| Formula | Symmetry | Case | Functional | Result |
|---|---|---|---|---|
| ZrW3TiC5 | R3m | +2.4% biaxial strain in the (0001) plane, other dimensions held | DFT-PBEsol | mean distance to the nearest neighbour 2.211 Å; shortest distance from Zr to its first shell of neighbours 2.300 Å; longest distance from Zr to its first shell of neighbours 2.351 Å |
| BiSb3Te6 | R3m, no. 160 | +2.4% axial strain along [1-100] at fixed cross-section | PBE+D3(BJ) | mean distance to the nearest neighbour 3.058 Å; shortest distance from Bi to its first shell of neighbours 3.068 Å; longest distance from Bi to its first shell of neighbours 3.263 Å |